Compound; Space group; Functional; ΔEf [eV per atom]
Hf2ZnCaN4; Cm; DFT-r2SCAN; -1.49
Y2ZnRuO6; Pmmm; DFT-r2SCAN; -2.42